1. SrMgAl4 (#191), -1% uniaxial strain parallel to [11-20]: r2SCAN (remark: doubtful: the k-mesh, or the interpolation on it, may be too coarse) total energy per atom referenced to zero strain -0.239 meV/atom, stress along the uniaxial loading direction (positive for tension) 0.346 GPa
2. TaZnSi2 (#123): PBEsol theoretical energy gap 0.0 eV
3. BaSr3Ni4Si4 (I4mm): BEEF-vdW DOS within ~0.4 eV of EF 0.714 states/eV per atom, formation energy referenced to the P4/nmm phases of BaNiSi and SrNiSi 0.031 meV/atom
4. MgCd2HgTe4 (#6): BEEF-vdW minimum optical phonon frequency ω_min at the Γ point (imaginary modes negative) 19.39 cm⁻¹